First-principles data

DFT-PBEsol gives a neutral Zn vacancy in Be3ZnO3Se (Pm) (32-atom cell, from the pure elements) a defect formation energy of 1.0 eV.
DFT-r2SCAN gives the (10-10) surface of Hf2CO (R-3m) (5.6 Å film) a calculated band gap of 0.0 eV.
rVV10 gives a slab model of the (10-10) surface of PbPt (approx. thickness 11 Å, Bi instead of the outermost Pb) a WF of 4.4 eV.
r2SCAN+rVV10 predicts that HfTaTe4 (No. 10) has a mean density of states in a window of roughly ±0.2 eV centred on E_F of 0.458 states/eV per atom.
DFT-PBE gives CoMoTa2 (No. 225) a mean density of states in a window of roughly ±0.2 eV centred on E_F of 0.691 states/eV per atom, a mean Fermi velocity ⟨v_F⟩ of 3.485 10⁵ m/s, a spin polarization near the Fermi level of 49.73 %, a Hill-averaged shear modulus G_H of 92.24 GPa, a modulus of elasticity (Hill average) of 242.4 GPa and an elastic stiffness c11 of 341.2 GPa.
DFT-PBE predicts that the (010) face of O4TiV (No. 65) (film thickness 13.2 Å) has a surface energy γ of 0.2 J/m².
DFT-PBE gives CNa2O3 (No. 12) an average distance from Na to its 6 nearest neighbors of 2.505 angstrom.
DFT (LDA) predicts that a 2D sheet of bulk Janus 3R-MoSSe (1L) (remark: doubtful) has an E_vac − E_CBM of 4.6 eV.